Computed values

We ran r2SCAN on CaMgGe in #216 and found that its elastic constant C44 is 25.50 GPa, its Poisson's ratio (Hill average) is 0.214, its longitudinal speed of sound in a polycrystal is 5.445 km/s, its transverse speed of sound in a polycrystal is 3.283 km/s and its elastic Debye temperature is 366.1 K.
When Li4CdP2 in R-3m is calculated with PET-MAD-S 1.6 (machine-learned potential), the elastic constant C44 is 11.96 GPa and the Poisson's ratio (Hill average) is 0.214.
We ran MEAM (force field) on MnFe2Co in #99 and found that its elastic constant C44 is 112.4 GPa, its Poisson's ratio (Hill average) is 0.338, its longitudinal speed of sound in a polycrystal is 5.723 km/s, its transverse speed of sound in a polycrystal is 2.829 km/s and its elastic Debye temperature is 417.3 K.
When MoSeTe in #186 is calculated with PET-OMat-S+D3(BJ) (machine-learned potential), the elastic constant C44 is 17.85 GPa and the Poisson's ratio (Hill average) is 0.236.
When MgLuYAl in F-43m is calculated with PBEsol, the elastic constant C44 is 65.40 GPa, the Poisson's ratio (Hill average) is 0.240, the longitudinal speed of sound in a polycrystal is 4.450 km/s, the transverse speed of sound in a polycrystal is 2.601 km/s and the elastic Debye temperature is 300.5 K.
When FeNi2 in #139 is calculated with EAM (force field), the elastic constant C44 is 116.6 GPa.
We ran MEAM (force field) on MnFeNi2 in #123 and found that its elastic constant C44 is 79.38 GPa and its Poisson's ratio (Hill average) is 0.326.
When HfTa2C3 in #139 is calculated with PET-OMAD-S (machine-learned potential), the elastic constant C44 is 119.9 GPa and the Poisson's ratio (Hill average) is 0.257.
We ran PET-MAD-S 1.6 (machine-learned potential) on HgZn4S5 in #160 and found that its elastic constant C44 is 23.48 GPa and its Poisson's ratio (Hill average) is 0.324.
We ran MACE-MPA-0 (machine-learned potential) on PbCdTe2 in #166 and found that its elastic constant C44 is 18.11 GPa, its Poisson's ratio (Hill average) is 0.330, its longitudinal speed of sound in a polycrystal is 2.906 km/s, its transverse speed of sound in a polycrystal is 1.463 km/s and its elastic Debye temperature is 154.1 K.
When Ga2TeSe in #187 is calculated with PET-OMat-S+D3(BJ) (machine-learned potential), the elastic constant C44 is 9.29 GPa.
We ran PET-OMat-S (machine-learned potential) on Co3Ni4Cu3 in #156 and found that its elastic constant C44 is 57.97 GPa and its Poisson's ratio (Hill average) is 0.312.